{"compound": "amorphous InGaZnO4", "system": "In atom (bonded to 6 O at 2.13 to 2.52 Å), defect-free, quenched sample 1", "method": "r²SCAN", "remark": "such values missed their lab check, which had only other elements; a learned potential made the glass", "quadrupole coupling C_Q of ¹¹⁵In [MHz]": 167, "field-gradient asymmetry η": 0.59}
{"compound": "Ag", "space_group": "Fm-3m", "system": "F in an interstitial position", "method": "PBEsol", "remark": "not checked against measurements", "formation energy relative to that of F's most stable site [eV]": 0.61}
{"compound": "Mo3Si", "space_group": "Pm-3n", "system": "O in an interstitial position", "method": "r²SCAN", "relaxation volume (216-site supercell) [Å³]": 10.7, "distance from the defect atom to the nearest Si atom [Å]": 1.66, "Bader charge of the O defect atom [e]": -1.50}
{"compound": "HfZrO4", "space_group": "Pc", "system": "Ga-on-Hf substitution, polar orthorhombic phase, Hf and Zr in alternate (001) planes, charge 0, spin 1/2, about C1 symmetry, nucleus: O with 1 Ga at 2.03 Å, 1 Hf at 2.36 Å and 1 Zr at 2.36 Å, with the most spin", "method": "HSE06", "remark": "a lower, rearranged state exists", "net p spin on the atom (in its PAW sphere) [electrons]": 0.673}
{"compound": "hydroxylated α-cristobalite SiO2(101) with 4.9 single silanols per nm²", "system": "etch step (*O)2SiF2 + HF(g) + H2O(g) → (*O)SiF3 + *OH + H2O(g) (HF breaking the Si-O back bond, with H2O as the proton's relay; once the site has reacted with 1 HF), 1.63 nm² surface cell", "method": "rev-vdW-DF2//r2SCAN+rVV10", "remark": "not checked against measurements", "co-adsorption energy of both molecules before reaction (negative if bound) [eV]": -1.24, "reaction energy (from the separated reactants to the separated products) [eV]": -0.30, "reaction energy (from the separated reactants to the separated products, at the best site found) [eV]": -0.44, "reaction energy (from the separated reactants to the adsorbed products, before desorption) [eV]": -0.90, "desorption energy of the gaseous product [eV]": 0.60}
{"compound": "dissociation of adsorbed Ti(NH)I2 into adsorbed Ti(NH)I and I on the N/Ti-terminated TiN(100) surface", "method": "rev-vdW-DF2", "remark": "this method missed its lab check; no saddle was found on the path", "energy of the proposed path's top above the adsorbed reactant [eV]": 0.88}
{"compound": "SiHF3 adsorbed on the Mo (110) facet", "method": "r2SCAN+rVV10//rev-vdW-DF2", "remark": "the same calculation in rev-vdW-DF2 missed its lab check on binding energies; some starts fell apart, so it may be short-lived", "harmonic free energy of adsorption at 10 Pa (200 °C) [eV]": 0.76, "harmonic free energy of adsorption at 10 Pa (300 °C) [eV]": 0.98, "harmonic free energy of adsorption at 10 Pa (400 °C) [eV]": 1.19}
{"compound": "Ru", "space_group": "P63/mmc", "system": "unsupported 0.95-nm-thick nanosheet with (11-20) faces, made, 7 monolayers, 300 K, transport along [0001]", "method": "r²SCAN", "remark": "not checked against measurements; magnetic here, unlike the bulk, perhaps spuriously; functionals differ widely on its moments", "ballistic conductance per width (Fermi level shifted by -0.2 eV) [G₀/nm]": 12.5, "ballistic conductance per width (Fermi level shifted by -0.1 eV) [G₀/nm]": 13.4, "ballistic conductance per width (Fermi level shifted by +0.1 eV) [G₀/nm]": 13.6, "ballistic conductance per width (Fermi level shifted by +0.2 eV) [G₀/nm]": 13.7}
{"compound": "bare Cu(111)", "system": "reaction Hhfac → hfac* + H* (by O-H scission; Hhfac = hexafluoroacetylacetone (enol)), 0.88 nm² cell, gas at 10 Pa", "method": "transition-state theory on rev-vdW-DF2//r2SCAN+rVV10", "remark": "this method missed its lab check on sticking probabilities", "Arrhenius activation energy of the reaction from the adsorbed state (250 °C) [eV]": 0.39, "log10 of the rate constant of the reaction from the adsorbed state in s⁻¹ (250 °C)": 10.4, "log10 of the reverse rate constant in s⁻¹ (250 °C)": 5.3, "log10 of the reaction probability per collision (250 °C)": -7.1}
{"compound": "elementary step Al(C2H5)2Cl* → Al(C2H5)Cl* + C2H5* on CoAl(110) with mixed Al/Co termination", "method": "rev-vdW-DF2", "Al-C distance in the transition state (breaking bond) [Å]": 2.48, "magnitude of the transition state's imaginary frequency (rigid slab) [cm-1]": 100, "net Bader charge on the adsorbate in the transition state [e]": -0.01, "zero-point correction to the forward barrier [eV]": 0.02}
{"compound": "elementary step HCN* → CH* + N* on the Al-terminated (110) surface of γ-TiAl", "method": "rev-vdW-DF2", "remark": "this method missed its lab check", "activation barrier from the adsorbed reactant [eV]": 0.60, "energy of the transition state relative to the gas-phase reactant [eV]": -1.94}
{"compound": "Ta(HBr)(NH)Br(ads) → Ta(NH)Br(ads) + HBr(ads) on ε-TaN(10-11) (N termination)", "method": "rev-vdW-DF2", "remark": "this method puts whole depositions too far uphill", "reaction energy (each species adsorbed separately) [eV]": -0.41}
{"compound": "amorphous TiO2 with 4.1 OH per nm²", "system": "tricarbonyl(trimethylenemethane)ruthenium adsorbed on a full inhibitor layer of pyridine (bound by pyridine + H* → C5H6N*; 1.4 per nm²), 1.46 nm² cell, gas at 10 Pa", "method": "transition-state theory on rev-vdW-DF2//r2SCAN+rVV10", "remark": "not checked against measurements; one patch of a glass that a learned potential made; the reference layer relaxed to a lower form; with estimated vibrations", "log10 of the equilibrium fractional coverage by the intact molecule, ignoring reactions (250 °C)": -8.6}
{"compound": "breakdown of C2H5 already adsorbed on cobalt (0001) into CH3* and CH2*", "method": "harmonic transition-state theory on r2SCAN+rVV10//rev-vdW-DF2", "remark": "the same calculation in rev-vdW-DF2 missed its lab check on barriers", "log10 of the forward rate constant in s⁻¹ (200 °C)": 0.2, "log10 of the forward rate constant in s⁻¹ (300 °C)": 2.5, "log10 of the forward rate constant in s⁻¹ (400 °C)": 4.2, "log10 of the backward rate constant in s⁻¹ (300 °C, per site at unit coverages)": 3.8}
{"compound": "β-Si3N4", "system": "O-Mg pair (O(N)–Mg(Si)), charge 0, spin 1/2, on the N site with 3 Si at a mean 1.74 Å, about C1 symmetry, nucleus: Mg with 3 N at 1.91 to 2.00 Å and 1 O at 1.96 Å, part of the defect, 2.0 Å from the atom with the most spin", "method": "DD-PBE0 on HSE06 geometries", "remark": "the sign means little, as η is near 1", "quadrupole coupling eQVzz/h of ²⁵Mg [MHz]": -9.52}
{"compound": "asymmetric [111] tilt grain boundary in fcc Ir with misorientation angle 8.9° and boundary planes (0 1 -1)/(1 5 -6)", "method": "PBEsol + Landauer transport", "remark": "the same calculation in r2SCAN missed its lab check; may not be converged", "specific resistance [fΩ m²]": 0.288, "mean electron reflection probability (incident from the (0 1 -1) grain) [%]": 36.3, "mean electron reflection probability (incident from the (1 5 -6) grain) [%]": 37.3, "Landauer conductance per area [×10¹⁵ S/m²]": 1.279}
{"compound": "clean monoclinic HfO2(001) surface", "system": "etch step CH3F(g) → CH3 (on 1 O) + F (on 2 Hf) (CH3F breaking its C-F bond), 1.06 nm² surface cell", "method": "ωB97M-V//r2SCAN+rVV10", "remark": "not checked against measurements; the surface is metastable, as it has a lower form", "adsorption energy before reaction (negative if bound) [eV]": -0.94, "reaction energy (from the separated reactants to the product) [eV]": -2.81}
{"compound": "wz-AlN with a cation-site La concentration of 16.7%", "system": "Al40La8N48 SQS (one configuration), (0001) film strained biaxially by -1%, homogeneous +P to -P or reverse switching through the layered hexagonal structure", "method": "r2SCAN+rVV10", "mean travel of the anions relative to the cations [Å]": 1.259, "effective charge of an anion over its travel [e]": -2.93}
{"compound": "bare molybdenum(110) versus amorphous SiO2, OH coverage 4.1 nm⁻²", "system": "initial uptake of MoCl5 after the inhibitor trichloro(propyl)silane (100 Pa; a full layer wherever it stays), precursor supplied at 10 Pa", "method": "transition-state theory on r2SCAN+rVV10 (no better than guessing on published processes)", "remark": "this method missed its lab check on sticking probabilities; first steps on ideal surfaces, not a film's selectivity; one patch of a glass that a learned potential made; the slab has a lower form; this approach missed its lab check on selectivity; uptake on Mo(110) is rough; uptake on SiO2 may be too low", "log10 of the uptake rate on Mo(110) over that on SiO2 (250 °C)": 1.0}
{"compound": "polar orthorhombic (Pca21) ZrO2 with Se on 1.56% of the anion sites", "system": "Zr32O63Se cell at its equilibrium lattice parameters", "method": "HSE06", "remark": "not checked against measurements", "mean optical permittivity": 4.82}
{"compound": "bare W(110) surface", "system": "MoCl5 adsorbed on a full inhibitor layer of butyl(dimethylamino)dimethylsilane (bound by SiMe2(nBu)(NMe2) → SiC8H20N* + ½ H2; 2.0 per nm²), less one molecule per cell,, 1.48 nm² supercell", "method": "optB88-vdW//r2SCAN+rVV10", "remark": "not checked against measurements; its electronic state is in doubt", "molecular adsorption energy (negative if bound) [eV]": -6.21}
{"compound": "pair of neutral Ru and Os atoms in vacuum", "system": "most stable electronic state found, E = 0 for the dissociated atoms", "method": "scalar-relativistic LDA", "remark": "not checked against measurements", "interaction energy (0.9 Å apart) [eV]": 386.3, "interaction energy (1 Å apart) [eV]": 228.2}
{"compound": "In-Ga-Zn oxide (amorphous, 2:1:1 metal atomic ratio)", "system": "O atom (bonded to 1 In, 1 Ga and 2 Zn; 3.88 Å from the defect) at an O vacancy holding one H (charge +1; as H on metal; the missing O was bonded to 2 Ga and 1 Zn; nearest metals Ga at 1.9 Å, Zn at 1.9 Å, Ga at 2.4 Å, Ga at 2.4 Å and Ga at 3.4 Å)", "method": "r²SCAN", "remark": "such values missed their lab check; a learned potential made the glass", "quadrupole coupling C_Q of ¹⁷O [MHz]": 2.32, "field-gradient asymmetry η": 0.81}
{"compound": "Gd on the Hf sublattice at the 180° domain boundary on (100) in polar orthorhombic Hf0.5Zr0.5O2 (Pca2_1, No. 29)", "system": "same tetragonal pattern in both domains, no polar-layer offset, cation species alternating by plane along [001], defect charge -1, site (0, 0, 0) of the nonpolar parent cell, wall area per defect 51 Å²", "method": "LDA on r2SCAN+rVV10 geometries", "remark": "not checked against measurements; the two domains differ here, though by symmetry they shouldn't; the fixed cell favours places midway through a step; uncorrected for its images' field, which can attract the wall", "binding energy to the wall (positive if they attract) [eV]": -0.017}